DFT results

[r²SCAN] calcium magnesium palladium germanide CaMgPd₂Ge₂ (No. 164): mean Bader charge on calcium atoms = 1.44 e, mean Bader charge on magnesium atoms = 1.62 e, mean Bader charge on palladium atoms = -1.06 e, mean Bader charge on germanium atoms = -0.47 e
[r²SCAN] Ta-Nb-Rh compound Ta₂Nb₂Rh (No. 139): mean Bader charge on tantalum atoms = 0.54 e, mean Bader charge on niobium atoms = 0.13 e, mean Bader charge on rhodium atoms = -1.35 e